cubic K₃PS₃ (No. 198) / r2SCAN+rVV10 / electron DOS effective mass 7.4 m₀ / NC (300 K) 5e+20 per cm³ / energy separation to the next conduction band 0.00 eV / hole effective mass 13 m₀ / m*_DOS,h 16 m₀ / effective DOS Nv (T = 300 K) 1.7e+21 per cm³
KBi3O4Br2 (Amm2) / r2SCAN / electron DOS effective mass 1.0 m₀ / NC (300 K) 2.5e+19 per cm³ / energy separation to the next conduction band 0.84 eV / hole effective mass 2.3 m₀ / m*_DOS,h 8.2 m₀ / effective DOS Nv (T = 300 K) 5.9e+20 per cm³
C8H12N2NiO4S (Pmc21) / r2SCAN+rVV10 / electron DOS effective mass 9.4 m₀ / NC (300 K) 7.3e+20 per cm³ / energy separation to the next conduction band of the same spin 0.00 eV / spin splitting between the conduction band edges 0.83 eV / hole effective mass 4.7 m₀ / m*_DOS,h 6.6 m₀
Sr2YFe2AlO7 (Ima2) / r2SCAN+U / electron DOS effective mass 0.68 m₀ / NC (300 K) 1.4e+19 per cm³ / energy separation to the next conduction band of the same spin 0.77 eV / hole effective mass 4.6 m₀ / m*_DOS,h 3.5 m₀ / effective DOS Nv (T = 300 K) 1.6e+20 per cm³